{"formula": "ordered In0.6Ga0.4P0.8Sb0.2", "sg": "No. 160", "xc": "N12", "lowest Γ-point phonon frequency excluding acoustic modes (imaginary reported as negative) [1/cm]": 25.98}
{"formula": "ordered Ge0.6Sn0.4Se0.2Te0.8", "sg": "No. 107", "xc": "DFT-r2SCAN", "lowest Γ-point phonon frequency excluding acoustic modes (imaginary reported as negative) [1/cm]": -121.4}
{"formula": "PdPtSi", "sg": "No. 216", "xc": "DFT-r2SCAN", "a-axis lattice constant [Å]": 5.689, "calculated density [g cm⁻³]": 11.89, "average nearest-neighbor distance ⟨d_NN⟩ [Å]": 2.463}
{"formula": "NbTi2Si2", "sg": "No. 127", "case": "uniaxially strained by -1.5% along [110]", "xc": "DFT-r2SCAN", "lowest Γ-point phonon frequency excluding acoustic modes (imaginary reported as negative) [1/cm]": 121.2}
{"formula": "alpha-WC", "case": "uniaxially strained by +0.8% along [0001]", "xc": "DFT-HSE06", "average DOS within approximately ±0.2 eV of the Fermi level [states/eV per atom]": 0.083, "E_strained − E_unstrained [meV/atom]": 2.012, "uniaxial stress (tension positive) [GPa]": 7.847}
{"formula": "CdMgS2", "sg": "Pmn21", "case": "+2.4% uniaxial strain along [001]", "xc": "DFT-r2SCAN", "lowest Γ-point phonon frequency excluding acoustic modes (imaginary reported as negative) [1/cm]": 48.70, "ε_∞ (isotropic average)": 4.520, "orientationally averaged refractive index in the long-wavelength limit": 2.126}
{"formula": "GaAl5N5P", "sg": "P3m1", "xc": "MACE-MPA-0 (machine-learned potential)", "bulk modulus B_0 [GPa]": 150}
{"formula": "ordered Ga0.25Al0.75As0.75P0.25", "sg": "No. 25", "xc": "DFT-HSE06", "calculated band gap [eV]": 2.0}
{"formula": "GaZn2AgSr", "sg": "No. 44", "case": "fixed SrMgZn2Ga cell", "xc": "r2SCAN+SOC", "average DOS within approximately ±0.2 eV of the Fermi level [states/eV per atom]": 0.523}
{"formula": "GaMg2AsN4", "sg": "No. 31", "xc": "DFT-r2SCAN", "remark": "doubtful", "reciprocal of the direction-averaged inverse hole effective mass [m0]": 1.594}
{"formula": "Pt4CrV", "sg": "No. 47", "case": "uniaxially strained by -1.5% along [010]", "xc": "DFT-PBEsol", "cell volume per atom [Å^3/atom]": 14}
{"formula": "BaAuIn2Si", "sg": "I4mm", "xc": "MS-PBEl", "cell volume per atom [Å^3/atom]": 25}
{"formula": "InRh2Y3", "sg": "No. 123", "xc": "DFT-PBEsol", "ΔE_f [eV atom⁻¹]": -0.7}
{"formula": "CrP2", "sg": "No. 187", "xc": "BEEF-vdW", "C44 [GPa]": 94.03, "isotropic Poisson ratio (VRH)": 0.264, "aggregate compressional wave velocity V_P [km s⁻¹]": 7.290, "S-wave velocity of the polycrystalline material [km s⁻¹]": 4.127, "Debye temperature from elastic wave velocities [K]": 560.1}
{"formula": "chalcopyrite SnCdAs2", "sg": "No. 122", "case": "under uniaxial strain of +3% in the [110] direction, other dimensions fixed", "xc": "PET-OMAD-S+D3(BJ) (machine-learned potential)", "remark": "without LO-TO splitting", "maximum zone-center phonon frequency (no LO-TO splitting) [1/cm]": 224}
{"formula": "TiV2Si2C5", "sg": "P3m1", "xc": "PET-MAD-S 1.6 (machine-learned potential)", "isotropic shear modulus μ (Hill approximation) [GPa]": 107.0, "Young's modulus (Voigt–Reuss–Hill average) [GPa]": 272.3, "C11 [GPa]": 366.1, "C12 [GPa]": 116.6, "C13 [GPa]": 110.2, "C33 [GPa]": 387.2}
{"formula": "GaAlMnTi", "sg": "No. 139", "xc": "DFT-HSE06", "largest atomic spin magnetic moment [μ_B]": 4.208}
{"formula": "ZrCs2Br5I", "sg": "No. 107", "case": "biaxially strained by -1.6% in the (100) plane", "xc": "DD-RSH-CAM", "calculated band gap [eV]": 4.6}
{"formula": "AlGaYN3", "sg": "No. 186", "xc": "HSE06+BSE", "n at 589 nm including e–h interaction": 2.563}
{"formula": "ordered RbSbS0.5Te0.5Se", "sg": "No. 1", "xc": "DFT-r2SCAN", "calculated density [g cm⁻³]": 4.001, "average nearest-neighbor distance ⟨d_NN⟩ [Å]": 2.768, "a-axis lattice constant [Å]": 6.730, "cell length b [Å]": 7.208, "cell length c [Å]": 7.290, "avg. distance from Se to its 2 NNs [Å]": 2.729}
{"formula": "HgCaNaSb", "sg": "No. 216", "xc": "DFT-r2SCAN", "ΔE_f [eV atom⁻¹]": -0.7}
{"formula": "ordered Y2Zr0.5Ti0.5Zn3", "sg": "No. 12", "xc": "DFT-r2SCAN", "calculated band gap [eV]": 0.0}
{"formula": "ZrIrCoAl", "sg": "F-43m", "case": "+2.4% biaxial strain in the (001) plane, other dimensions held", "xc": "DFT-HSE06", "average DOS within approximately ±0.2 eV of the Fermi level [states/eV per atom]": 0.220, "spin polarisation in the vicinity of the Fermi level [%]": 99.98, "largest atomic spin magnetic moment [μ_B]": 1.666, "E_strained − E_unstrained [meV/atom]": 20.82, "⟨σ_∥⟩ (tension positive) [GPa]": 8.708}
{"formula": "ordered Cd0.25Zn0.75S0.25Se0.75", "sg": "No. 156", "xc": "DSH", "calculated E_g (direct) [eV]": 2.383}